Calculated properties

Calculations on a Zn atom (bonded to 4 O; to 3 O without the defect; 2.54 Å from the defect) at interstitial H (charge -1; as a hydroxyl; nearest metals Ga at 2.4 Å, Zn at 2.5 Å, Zn at 2.5 Å, Ga at 2.6 Å and Ga at 2.7 Å) in non-crystalline Ga-Zn oxide of metal composition Ga:Zn = 5:1 with DFT (r2SCAN) (remark: not checked against measurements; a learned potential made the glass; metals trap two of the electrons; includes a lasting rearrangement of the glass; without the cell's charged background, about 0.2 eV higher per unit of positive charge; with the core hole its sign may differ) yield a Zn 1s BE shift (initial state only) vs. mean Zn BE of the defect-free film of 0.39 eV and an initial-state contribution to the Zn 1s binding energy shift, referenced to the same atom with no defect present of 0.18 eV. Calculations on MgZnO$_{2}$ (Pmc21) with 6.25% of the Zn sites occupied by Al (1.3×10²¹ cm⁻³) (ordered alloy, periodic array of neutral dopants, at the undoped r2SCAN lattice, no spin-orbit coupling) with DFT (r2SCAN) (remark: not checked against measurements) yield a ratio of doped to pristine band group velocity at the Fermi level, with supercell folding corrected for of 1, a spectral weight of the unfolded band at the Fermi surface of 99 %, an Al character of the band at the Fermi surface of 0.7 % and a contribution of the replaced host atom to the band at the Fermi surface before doping of 1.9 %. With rev-vdW-DF2, we obtain for the band of the rock of CH3 bonded to Si (mixed with the antisymmetric Si-C stretch of CH3 bonded to Si; the lower in wavenumber of 2 such; 3 modes per cell) at the reacting site after the step SiMe3(NMe2) → SiMe3* + NMe2* on Rh(111) (clean) (1.0 nm² cell) (remark: such values missed their lab check in r2SCAN+rVV10; the product may have lower forms) an intensity-weighted centroid of the harmonic frequencies of 682 cm-1. With hybrid DFT (HSE06), we obtain for P on In's site next to Sn on In's site in zinc-blende InP in F-43m (in its lowest form at each charge) (remark: the pair may not be bound; an unsure charge correction) a ∂(ε(+3/+2) − E$_{VBM}$)/∂P of 7 meV/GPa and a linear pressure coefficient of E$_{CBM}$ − ε(+3/+2) of 82 meV/GPa. With r2SCAN with HSE06 band edges, we obtain for a copper interstitial in cubic ordered Ga$_{0.25}$Al$_{0.75}$P in No. 215 (an ordered alloy, with the pure elements as reservoirs) (remark: a lower state may be missing; not checked against measurements) a defect formation energy with E$_{F}$ halfway between the VBM and CBM of 1.12 eV and a favored charge state for the Fermi level at the gap center of 1 e. With DFT (r2SCAN), we obtain for Ca on Hf's site next to N on O's site in monoclinic HfO2 in P21/c (charge +3, on the O site with 3 Hf at 2.04 to 2.14 Å) a Bader charge on a single O atom at 3.1 Å from the defect centre of -0.86 e, a Bader charge on a single O atom at 3.3 Å from the defect centre of -1.32 e, a Bader charge on a single Hf atom at 3.3 Å from the defect centre of 2.62 e, a Bader charge on a single O atom at 3.7 Å from the defect centre of -1.34 e, a Bader charge on a single O atom at 3.8 Å from the defect centre of -1.33 e and a Bader charge on a single O atom at 4.0 Å from the defect centre of -1.35 e. Calculations on an ordered monolayer of the carboxylic acid C13H10O2 (R-COOH → RCOO* + H*, R = biphenyl-4-yl, H* on a surface anion) on uncoated rutile-phase SnO$_{2}$(110) (4.66 molecules per nm², 2 per cell) with optB88-vdW on rev-vdW-DF2 geometries (remark: this kind of calculation missed its lab check; sensitive to the slab's thickness; such changes were mostly too negative; not every molecule is bonded to the surface; protons moved, so the layer isn't quite the equation's product) yield a WF shift vs. uncoated substrate (flat-band vacuum-level step) of -2.84 eV. Calculations on the splitting in aqueous solution, by the F⁻ anion with the NH$_{4}$⁺ cation, of the Si–N bond in the Si(NHSiH$_{3}$)$_{2}$(NH$_{2}$)-NH$_{2}$ cluster used to model silicon nitride (3 further explicit waters, etchant at 1 mol/L, its parts already together, associative path) with ωB97M-V/C-PCM//B3LYP-D4 (remark: this method missed its lab check; the change with temperature is unreliable; ωB97M-V's Si-N barriers are far below those from measured etch rates) yield a log10 of the pseudo-first-order Eyring rate constant per bond in s⁻¹ at 80 °C and 1 mol/L preassociated etchant of 3.4. With TASK, we obtain for Cu on In's site near the interface of amorphous HfO2 on amorphous In3GaZn2O8 (0.6 Å into the amorphous In3GaZn2O8 from interface 2, at a site bonded to 6 O) (remark: one site in one model; one charge is only metastable; the glass itself may hold the carrier; includes a wider rearrangement of the stack; involves a charge at which the stack's own anions bond to each other; not converged with the cell's size) an ε(+1/0) − E$_{VBM}$, a-In$_{3}$GaZn$_{2}$O$_{8}$ of -0.99 eV. With DFT (r2SCAN), we obtain for Pt solute at the (10-11)[1-210] symmetrical tilt grain boundary in hcp Ru (substituting on the most open Ru site, one solute atom per 0.66 nm²) (remark: this method missed its lab check) a segregation energy from substitutional solution in bulk ruthenium (negative when the solute is bound) of -0.06 eV. With RPBE on rescaled r2SCAN geometries, we obtain for Br trapped at a vacancy of Sc in Al3Sc in Pm-3m (Br next to 12 Al, including the vacancy's formation, Br taken from Br2 gas, removed Sc referred to the pure element) (remark: not checked against measurements) a solution energy E$_{sol}$ excluding zero-point energy of 3.98 eV and a solution energy including r2SCAN zero-point energy of 4.00 eV. With DD-PBE0 on HSE06 geometries, we obtain for a carbon-for-oxygen substitution next to a scandium-for-zirconium substitution in monoclinic zirconium oxide in No. 14 (charge 0, spin 1/2, on the O site with 3 Zr at a mean 2.09 Å, about C1 symmetry, nucleus: Sc with 6 O at 2.07 to 2.26 Å and 1 C at 2.30 Å, part of the defect, 2.3 Å from the atom with the most spin) (remark: not checked against measurements; this charge is never the stable one) a ⁴⁵Sc quadrupolar coupling constant C$_{Q}$ of 16.4 MHz. With DFT (r2SCAN), we obtain for an O atom (bonded to 1 Ga and 2 Zn; 2.80 Å from the defect) at an O vacancy holding two H (charge 0; as two H on metals; the missing O was bonded to 4 Zn; nearest metals Zn at 1.8 Å, Zn at 2.1 Å, Zn at 2.4 Å, Zn at 2.8 Å and Ga at 3.4 Å) in amorphous indium gallium zinc oxide with an atomic ratio of In:Ga:Zn = 1:3:6 (remark: not checked against measurements; a learned potential made the glass; with the core hole its sign may differ) an O 1s BE shift (initial state only) vs. mean O BE of the defect-free film of 0.10 eV and an initial-state contribution to the O 1s binding energy shift, referenced to the same atom with no defect present of 0.20 eV. Calculations on 2L WSi$_{2}$N$_{4}$ (parallel, AbBcBbA BcCaCcB) (under a vertical pressure of 8 GPa, sites lettered from the bottom, anions in capitals) with DFT-LDA (remark: not checked against measurements) yield a valence band edge referenced to the upper vacuum level of -4.734 eV and a conduction band minimum relative to the top vacuum level of -3.215 eV. With LAK on r2SCAN geometries, we obtain for a Zn atom (bonded to 4 O at 1.92 to 2.01 Å) in amorphous In-Ga-Zn oxide (In:Ga:Zn = 1:3:2) (defect-free, quenched sample 8) (remark: such values missed their lab check; a learned potential made the glass) a ⁶⁷Zn quadrupole coupling constant (C_Q) of 8.2 MHz. Calculations on gaseous SiClBr2 (name: dibromochlorosilyl radical) with binary-encounter-Bethe (BEB) theory on G0W0 levels//ωB97X-D3(BJ) (remark: not checked against measurements) yield a total electron ionization cross section at 10 eV of 0.100 Å², a total electron ionization cross section at 12 eV of 0.582 Å², a total electron ionization cross section at 15 eV of 2.85 Å², a total electron ionization cross section at 20 eV of 6.73 Å², a total electron ionization cross section at 30 eV of 11.4 Å² and a total electron ionization cross section at 50 eV of 14.6 Å².